PBEsol on r²SCAN geometries gives Ca diffusion via vacancies in trigonal Ni₂Al₃ [P3̄m1] (substitutional on the Ni site, paired with a Ni vacancy, chemical potentials limited by the elemental phases or spontaneous vacancy formation, competing compounds neglected) (remark: the same calculation in r2SCAN missed its lab check; an upper bound; diffusion in real samples may be far faster) a Q with thermal equilibrium vacancies (Ni-rich limit) of 2.90 eV and a Q with thermal equilibrium vacancies (Al-rich limit) of 1.35 eV. hybrid DFT (HSE06) predicts that the point defect Ni_Zr in monoclinic ZrO₂ [P2₁/c] (charge +2, spin 1, about C1 symmetry, nucleus: O with 3 Zr at 2.06 to 2.14 Å, 4.73 Å from the atom with the most spin) (remark: a lower, rearranged state exists) has a N_p↑ − N_p↓ in the atom's PAW sphere of 0.057 electrons. DFT (r2SCAN) gives an isolated 3.01 nm thick (112̄0) slab of hexagonal Os [P6₃/mmc] (at 300 K, for charge transport in the [11̄00] direction in a slab of 22 atomic planes) (remark: not checked against measurements; magnetic here, unlike the bulk, perhaps spuriously; functionals differ widely on its moments) a ballistic Landauer conductance per width of 24.0 G₀/nm, a specific ballistic conductance G_b/A of 0.617 ×10¹⁵ S/m², a ballistic conductance per unit area relative to bulk of 0.549, an electrical conductivity normalized to the bulk value for the same constant relaxation time of 0.256 and a percentage of ballistic conductance carried by majority-spin electrons of 50 %. harmonic transition-state theory on rev-vdW-DF2 gives the elementary step SiH₂Cl₂* → SiHCl₂* + H* on Mo₃Si(110) (Si termination) with N(CH₃)₂ pre-adsorbed at 3.7 per nm² (slab area 1.35 × 10⁻¹⁴ cm² per cell) (remark: this method missed its lab check on clean surfaces' barriers; the layer rearranges into a higher form than its reference, and a lower one may exist; the search may have missed a lower arrangement of the layer) a log10 k_fwd (s⁻¹) at 200 °C of 10.6, a log10 k_fwd (s⁻¹) at 300 °C of 11.1, a log10 k_fwd (s⁻¹) at 400 °C of 11.4, a base-10 logarithm of the per-site reverse rate constant in s⁻¹ at 300 °C and unit coverages of 12.1 and a log10 of the unblocked reaction probability per gas-surface encounter at 300 °C (no blocking by the layer) of 0.0. r²SCAN molecular dynamics predicts that one impact of a neutral 15 eV Ar atom on Cl-terminated Si₀.₅Ge₀.₅(100)-(2×1) (one Cl per dimer atom) (incident at 0° to the surface normal, trajectory 0.53 Å from Cl (height 2.0 Å above the top) and 1.22 Å from a top-level Ge, 0 K slab, depth zero at the host's highest atom and increasing inward) (remark: one trajectory, not a mean) has a slab kinetic energy at 60.1 fs of 8.70 eV, a slab kinetic energy at 74.8 fs of 6.62 eV, a slab kinetic energy at 92.8 fs of 4.13 eV, a slab kinetic energy at 107.8 fs of 3.51 eV, a slab kinetic energy at 137.8 fs of 4.11 eV and a slab kinetic energy at 152.8 fs of 3.69 eV. hybrid DFT (HSE06) predicts that intralayer Co interstitial in free-standing monolayer 1T-HfS₂ (remark: the same atoms are lower as another defect; a hybrid suits the metal reservoir poorly; not checked against measurements) has a formation energy of the neutral defect relative to hcp Co of 1.04 eV. DFT (r2SCAN) predicts that a Ti atom (bonded to 1 H at 1.77 Å and 6 N at 2.11 to 2.17 Å; bonded to the added H; 2.1 Å into the electrode from the electrode's outer plane) at interstitial H (3.2 Å into the electrode from the electrode's outer plane) in a stack of TiN(001)/amorphous HfO₂/TiN(001) (remark: one small model of the interface; the stack has a lower, rebuilt form) has a net atomic charge of Ti from Bader analysis of the ground state of 1.80 e. B3LYP-D4/C-PCM with 12 explicit outer waters predicts that [As(C₄H₃O₆)(OH)]⁻ in aqueous solution (trigonal pyramidal, singlet, ligand bound by 1 alcohol O and 1 carboxyl O, protonated at alcohol O; ligand, in any protonation state: L-tartrate) has an average arsenic–alcohol O bond length of 1.829 Å, an As–O(ligand carboxyl) bond distance (mean) of 1.909 Å, an average As–OH bond length of 1.784 Å, a total number of HBs donated to the outer solvating waters of 0.00 and a count of accepted hydrogen bonds from outer-sphere water of 7.